Computed values

Crystal	Case	Method	Remark	Zr 3d XPS peak shift toward higher binding energy from the average position inside the amorphous Hf₀.₅Zr₀.₅O₂ before the defect is introduced [eV]	ΔE_init(Zr 3d) relative to the mean binding energy inside defect-free a-Hf₀.₅Zr₀.₅O₂ [eV]	Screening contribution to the Zr 3d binding-energy shift with respect to the average inside the a-Hf₀.₅Zr₀.₅O₂ without the defect [eV]
a-Hf₀.₅Zr₀.₅O₂-coated a-SiO₂	Zr atom (bonded to 5 O at 1.97 to 2.81 Å; 3.9 Å from the defect's centre; 2.3 Å into the amorphous Hf0.5Zr0.5O2 from the interface) at an O vacancy (charge -2; 5.6 Å into the amorphous Hf0.5Zr0.5O2 from the interface) in a stack	PBEsol ΔSCF on HSE06 geometries	atoms' shifts narrowly missed their lab check; one small model of the interface; includes a wider rearrangement of the stack	-1.87	-1.24	-0.63